Calculations on a nearest-neighbor P<sub>Si</sub>–P<sub>Si</sub> pair in alpha-quartz SiO<sub>2</sub> (charge +1, spin 1/2, about C1 symmetry, nucleus: O with 1 P at 1.60 Å and 1 Si at 1.64 Å, 1.6 Å from the atom with the most spin) with r2SCAN on HSE06 geometries (remark: this charge is never the stable one) yield an e²qQ/h for ¹⁷O of -6.17 MHz and a net spin within the atom's Voronoi cell of 0.150 electrons.

With rev-vdW-DF2 on r2SCAN+rVV10 geometries, we obtain for one Y atom on free-standing monolayer h-BN with a single N vacancy (remark: not checked against measurements; a lower path may be missing; assumes that the spin changes freely) an activation energy for passing through the sheet from above, starting from the landing site of 3.36 eV and a permeation barrier through the sheet from the lower side, relative to the adsorption site where the atom lands of 3.36 eV.

Calculations on the surface reaction Ta(NH<sub>3</sub>)Cl<sub>5</sub>(ads) → Ta(HCl)(NH<sub>2</sub>)Cl<sub>4</sub>(ads) on N-terminated ε-TaN(10-11) with harmonic transition-state theory on RPBE//rev-vdW-DF2 (remark: only an estimate, as no saddle converged) yield a log10(k<sub>f</sub>/s⁻¹) at 200 °C of -7.0, a log10(k<sub>f</sub>/s⁻¹) at 300 °C of -3.1, a log10(k<sub>f</sub>/s⁻¹) at 400 °C of -0.6 and a log10(k_−1/s⁻¹), reverse step, T = 300 °C of 13.1.

Calculations on the first saddle point on the reaction path for Si–N bond rupture by H<sub>3</sub>PO<sub>4</sub> in water-solvated Si(OH)<sub>3</sub>-N(CH<sub>3</sub>)<sub>2</sub> (cluster model for SiCN) (3 further explicit waters, etchant at 1 mol/L, associative path; at this point: Si-O forms) with B3LYP-D4/C-PCM yield a silicon–nitrogen separation along the bond to the leaving group of 1.858 Å, an imaginary frequency magnitude of 37 1/cm, a bond-forming Si–O distance of 2.737 Å and an angle θ between the incipient bond and the bond to the leaving group (LG) of 170 degrees.